Calculated properties

According to PBE, Ga substituting for In in ZnInAlS4 (R3m) (1 in 4) has a lattice constant a of 3.924 Å, a lattice constant c of 32.45 Å, a mean distance from the doped site to its 6 nearest neighbours of 2.552 Å and a change in volume per atom of -1.587 %.

According to PET-OMat-S (machine-learned potential), AuGaAl (110) (F-43m, #216) (4.3 Å thick film) has a surface energy of 0.82 J/m2.

According to PBEsol, Hf2TiVO8 (C222, #21) has a density of 6.521 g/cm³, a mean distance to the nearest neighbour of 1.954 Å, a lattice constant a of 5.461 Å, a lattice constant b of 9.965 Å, a lattice constant c of 5.464 Å and a mean distance from Ti to its 6 nearest neighbours of 1.975 Å.

At the RPBE level, the (11-20) surface of Sn2CGe (R3m) (7.9 Å film) shows an electron affinity of 3.90 eV.

According to PBEsol, a neutral zinc vacancy defect (Vac_Zn) (site 1 of 4) in CdZn2S3 (P3m1, #156) (vs. pure elements, 36 atoms/cell) (remark: doubtful: it includes the strain energy of another functional's geometry) has a formation energy of 4.14 eV.

According to PBEsol, beta-WP2 (010) (11.1 Å thick film) has a mean distance to the nearest neighbour of 2.277 Å, a distance between the film's outermost nuclei of 10.16 Å and a shortest distance between two atoms of 2.149 Å.

At the r2SCAN+SOC level, a neutral titanium vacancy defect (Vac_Ti) in TiNbSiGe (Cm, #8) (simulation box of 32 atoms) shows a density of states within about 0.4 eV of the Fermi level of 0.465 states/eV per atom.

According to PBEsol, Zr substituting for Hf (site 1 of 2) in Hf2Ti2NbN5 (R3m) (25% Zr) has a density of states within about 0.4 eV of the Fermi level of 0.370 states/eV per atom.

At the PBE+D3(BJ) level, Bi2Sb2SeTe5 (Pm, #6) shows a lattice constant a of 7.437 Å, a lattice constant b of 4.287 Å, a lattice constant c of 10.27 Å, a density of 7.193 g/cm³, a mean distance to the nearest neighbour of 2.993 Å and a β of the conventional cell of 103.6 °.

At the vdW-DF2 level, the (11-20) surface of Zn2STe (P3m1) (6.1 Å film) shows a surface energy of 0.30 J/m2.

According to PBE, CuAu-type InGaP2 has a calculated band gap of 0.99 eV. Experimentally, Ga0.5In0.5P (alloy, F-43m) has a band gap of 1.98 eV.

At the PBEsol level, MnP-type NiGe (100) (10.6 Å thick film) shows a density of states within about 0.2 eV of the Fermi level of 0.442 states/eV per atom.

At the r²SCAN level, an arsenic substitutional on silicon (As_Si) in cubic SrSi2 (1-in-16 replacement) shows a substitution energy of -0.21 eV.

At the PET-MAD-S 1.6 (machine-learned potential) level, InGa2Al3P2N4 (Cm) shows a formation energy of -0.60 eV/atom.

At the HSE06 level, monoclinic AlNbO4 (100) (C2/m, #12) (11.7 Å thick film) shows an ionization potential of 8.76 eV.

According to r²SCAN, Nb substituting for Ti in TiAl (C2/m) (1 in 18) has a lattice constant a of 10.07 Å, a lattice constant b of 2.950 Å, a lattice constant c of 4.764 Å, a mean distance from the doped site to its 12 nearest neighbours of 2.859 Å and a change in volume per atom of 0.268 %.

At the PBEsol level, perovskite LaRhO3 (001) (8.1 Å thick film) shows a mean distance to the nearest neighbour of 2.076 Å, a distance between the film's outermost nuclei of 7.136 Å and a shortest distance between two atoms of 1.973 Å.

At the PBE0@PBE level, wurtzite GaN (10-10) (11.2 Å thick film) shows an ionization potential of 6.89 eV. As measured, GaN (P63mc) has an ionisation energy of 7.5 eV (p-type; sum of electron affinity and band gap).

At the PBEsol level, Co3Pd2 (110) (I4/mmm, #139) (5.5 Å thick film) shows a work function of 4.88 eV.

According to PBE+D3(BJ), VSnS4 (P2/m, #10) (remark: not the ground state) has a density of states within about 0.4 eV of the Fermi level of 0.508 states/eV per atom and a largest spin moment on one atom of 0.811 μB.

At the HSE06@PBE level, a germanium substitutional on tin (Ge_Sn) in K2Sn2O3 (I2_13, #199) (1-in-8 replacement) shows a calculated gap between filled and empty levels of 1.718 eV.

At the rev-vdW-DF2 level, the (010) surface of Sc3In2N5 (Immm) (6.8 Å film) shows an electron affinity of 3.02 eV.

At the r2SCAN+rVV10 level, HfZrH4 (Imma, #74) shows a density of states within about 0.4 eV of the Fermi level of 0.196 states/eV per atom.

At the PBE+D3(BJ) level, a neutral hydrogen vacancy defect (Vac_H) (site 2 of 2) in a sheet of CaH4CdO4 (simulation box of 20 atoms) (remark: doubtful) shows an ionization potential of 4.48 eV.